Calculated properties

## LiS$_{2}$Sb (Fdd2, orthorhombic)
rev-vdW-DF2 results
energy of formation: -0.7 eV per atom

## Rh2UO6 (P-31m), temperature: 300
r2SCAN+rVV10 results
share of the heat-carrying phonons' scattering that is by four-phonon collisions at 300 K by the Boltzmann equation in r2SCAN: 4 %
free path beyond which half of the heat is carried at 300 K by the Boltzmann equation in r2SCAN: 82.1 nm

## Li6AgBiO6 (R-3m)
r2SCAN results
mean electron mass: 0.39 electron masses

## ordered Mg$_{0.5}$Zn$_{0.5}$O (P4/mmm, tetragonal), temperature: 300, carriers: holes, doping: 19
r2SCAN's bands with HSE06's correction to the gap (without spin-orbit coupling) results
theoretical band gap of the bands used: 3.49 eV